Computed values

- rutile GeO2:Ti (P42/mnm) with Ti_Ge on 6.25% of Ge sites, 2.2×10²¹ cm⁻³, regularly spaced neutral dopants, constrained to the pristine r2SCAN cell, no SO coupling: TASK on r2SCAN geometries (remark: not checked against measurements) theoretical mean energy of the Ti d level in the gap (above the valence band edge) 3.16 eV, theoretical bottom of the Ti d level in the gap (above the valence band edge) 3.10 eV, theoretical top of the Ti d level in the gap (above the valence band edge) 3.21 eV, filling of the Ti d level in the gap 0.0 %, share on Ti of the Ti d level in the gap 87 %